First-principles data

Q: What does rev-vdW-DF2 give for F-for-Se substitution in suspended single-layer GeSe with puckered (phosphorene-like) structure (remark: a lower bound, as the guest's own compounds aren't counted; not checked against measurements)?
A: The formation energy when neutral (Ge-rich, with F from F2 gas) is -1.54 eV and the formation energy when neutral (Se-rich, with F from F2 gas) is -1.25 eV.